| Crystal | Symmetry | Method | Formation energy [eV per atom] |
|---|---|---|---|
| LaVS4 (lanthanum vanadium sulfide) | P-1 | r²SCAN+rVV10 | -1.52 |
| Zr2CuSi (zirconium copper silicide) | Pnma | DFT (r2SCAN) | -0.60 |
| La15Ni8O32 (lanthanum nickel oxide) | Cm | DFT (r2SCAN) | -2.89 |
| Sc2NbO5 (scandium niobium oxide) | P-1 | DFT (r2SCAN) | -3.40 |